crystal  space group  case  method  ⁶⁹Ga nuclear quadrupole coupling eQV_zz/h [MHz]  local spin population from Voronoi analysis [electrons]
wurtzite GaN  P63mc  As on N's site next to Mn on Ga's site, charge 0, spin 2, about C3v symmetry, nucleus: Ga with 3 N at 1.93 to 1.94 Å and 1 As at 2.30 Å, 3.86 Å from the atom with the most spin, mean of 3 alike  r²SCAN on HSE06 geometries  7.62  0.006
monoclinic gallium(III) oxide  -  chlorine on the oxygen site neighboring zinc on the gallium site, charge +1, spin 1/2, on the Ga site with 4 O at a mean 1.84 Å and the O site with 3 Ga at a mean 1.91 Å, about C1 symmetry, nucleus: Ga with 6 O at 1.92 to 2.08 Å, 2.01 Å from the atom with the most spin  PBEsol on HSE06 geometries  10.3  -0.004